Simulation summary

optB88-vdW//rev-vdW-DF2 predicts that the reaction Ru(Me-amd)(CO)* → Ru(CO)* + Me-amd* on Ru(0001) precovered with 9.8 O per nm² (1.02 nm² cell, Me-amd: N,N'-dimethylacetamidinate) (remark: the same calculation in rev-vdW-DF2 missed its lab check on clean surfaces' barriers; DFT didn't follow the whole path) has an energy barrier for the surface reaction from the adsorbed initial state of 1.16 eV and a reverse barrier referenced to the products adsorbed separately of 1.00 eV. optB88-vdW//rev-vdW-DF2 predicts that Al(CH3)2F(a) → Al(CH3)F(a) + CH3(a) on the molybdenum (321) surface (remark: the same calculation in rev-vdW-DF2 missed its lab check) has an energy barrier for the surface reaction from the adsorbed initial state of 0.04 eV and an Ea,app (from the gas-phase reactant) of -2.28 eV.